Within r²SCAN+rVV10, monolayer ZrS2 on a polar monolayer of CuBiP2S6 (√3×√3 on 1×1 cells, rotated by 30°, the polar layer strained to fit, as the polar layer's dipole switches from away from ZrS2 to toward it) (remark: not checked against measurements) is found to have a change in energy of -1.63 meV/Å², a change in the electrostatic potential step (vacuum above minus below) of 0.641 V, a change in the valence band offset (ZrS2's edge minus the polar layer's) of -0.325 eV, a change in the conduction band offset (ZrS2's edge minus the polar layer's) of -0.384 eV and a change in the mean electrostatic potential at ZrS2's atoms relative to the polar layer's of 0.367 V.